Simulation summary

We ran DFT (r2SCAN) on In5 Pt2 Sr1 (Immm) and found that its mean atomic volume is 23.6 A^3/atom.

When Cd1 O6 Sb2 (P3̄1m) is calculated with the study of doping limits (r2SCAN, against HSE06's band edges), the p-type pinning energy relative to the VBM is 1.66 eV.

When Cl4 Fe1 Rb1 (Pnma) is calculated with r2SCAN+U+rVV10, the maximum on-site magnetic moment is 3.90 μ_B, the volume magnetization μ0M is 0.00 T and the energy advantage of parallel spin alignment over the best alternative arrangement is -7 meV per magnetic atom.

When Cd1 F6 Sn1 (R3̄) is calculated with r2SCAN+rVV10, the bulk modulus B is 30 GPa.

When a neutral Ba vacancy defect (Vac(Ba)) in orthorhombic Ba₂In₂O₅ (Ba-rich limit) is calculated with DFT (r2SCAN), the E_form is 8.14 eV.

We ran the study of doping limits (r2SCAN, against HSE06's band edges) on Ca1 Pb1 Sr1 (Pnma) and found that its n-type doping limit below the conduction band minimum is -0.62 eV and its p-type pinning energy relative to the VBM is -0.73 eV.

When B2 F3 Gd3 O6 (C2/c) is calculated with an estimate of Ce³⁺'s light (r2SCAN+U ΔSCF and a learned potential's force constants), the estimated Stokes shift of the Ce³⁺ emission is 0.47 eV and the estimated FWHM of each of the two Ce³⁺ emission bands at 300 K is 277 meV.

We ran r2SCAN+rVV10 on pseudocubic CdIn₂Se₄ and found that its mean atomic volume is 28.6 A^3/atom.

When C3 Cr2 Nb2 (R3̄m) (spin-unpolarized) is calculated with r2SCAN+rVV10, the crystal density is 7.22 g cm⁻³, the cohesive energy is 6.59 eV/atom and the DOS(EF) is 0.484 per eV per atom.

When the (10-10) surface of Ba3Ir(CN)3 (P63/m) is calculated with DFT (r2SCAN), the E_vac − E_VBM is 1.97 eV.

When the (001) surface of MgHg2CdTe4 (I-42m) is calculated with r2SCAN+rVV10, the ionisation energy I at the semilocal level is 5.33 eV and the χ (semilocal DFT) is 4.61 eV.

We ran r2SCAN+rVV10 on a (401)-oriented Mo1 Ta6 surface (C2/m) and found that its work function φ is 4.91 eV.